| compound | symmetry | system | theory | remark | result |
|---|---|---|---|---|---|
| monoclinic Au₄CuIn | C2/m, monoclinic | - | LDA | - | mean atomic volume 16 Å³/atom |
| tetragonal MgScZr | P4/nmm, tetragonal | - | MACE-MPA-0 (machine-learned potential) | - | lowest optical phonon frequency at Γ (imaginary shown as negative) 65.75 cm-1 |
| La2NCl | R-3m | - | PBEsol | - | product of resistivity and electron mean free path, averaged over directions 33.16 10⁻¹⁶ Ω m²; basal-plane resistivity scaling figure of merit (ρ0λ) 23.81 10⁻¹⁶ Ω m²; Poisson's ratio νH in the Hill approximation 0.280; polycrystalline longitudinal sound velocity 4.582 km s⁻¹; transverse sound velocity vt of the polycrystalline aggregate 2.531 km s⁻¹; elastic Debye temperature θD 304.2 K |
| tetragonal Nb₂Si | I4/mcm, tetragonal | - | r²SCAN | - | ρ0 × λ (∥ c) 13.42 10⁻¹⁶ Ω m² |
| trigonal VTaP₂ | P3̄m1, trigonal | in the VWP₂ lattice | PBEsol | - | electron-phonon resistivity at 300 K 24 uOhm cm |
| trigonal Ta₂HfMoP₄ | P3m1, trigonal | in the Ta₂NbMoP₄ lattice | PBEsol | doubtful | ab-plane electron-phonon resistivity at 300 K 37.04 uOhm cm; ρph(300 K) along c 73.37 uOhm cm; EPC constant λ 0.181; electron MFP at 300 K 9.087 nm |
| monoclinic InGaBr₆ | C2, monoclinic | - | optB86b-vdW | - | directionally averaged hole effective mass (harmonic mean) 1.516 m_e |
| monoclinic Cs₂KTlF₄ | Cm, monoclinic | - | PBEsol | - | static k value 10 |
| cubic MgScNi₄ | F4̄3m, cubic | - | HSE06 | - | DOS near EF (about ±0.2 eV) 0.413 states/eV per atom |
| Ni2In3 | P-3m1 | +2% biaxial strain in the (11-20) plane | r²SCAN+rVV10 | doubtful | total energy per atom referenced to zero strain 8.150 meV atom⁻¹ |
| monoclinic Ca₄IrRh₃Ag₂ | Cm, monoclinic | - | r²SCAN | - | mean separation ⟨d⟩ between rhodium and its 10 closest neighbors 2.916 Å; mean separation ⟨d⟩ between iridium and its 10 closest neighbors 2.908 Å |
| TiVRu2 | P4/mmm | - | r²SCAN | - | transverse sound velocity vt of the polycrystalline aggregate 3.488 km s⁻¹; elastic Debye temperature θD 483.1 K |